First-principles data

crystal, symmetry, method, formation energy [eV/atom]
Ca3CoO6, C2, r2SCAN+U, -2.17
Fe2Ge2Tb, I4/mmm, r2SCAN meta-GGA, -0.48
H3Li4Ni2O16P4, P1, r2SCAN+U, -2.11
Gd3CI3, P21/m, r2SCAN+rVV10, -1.21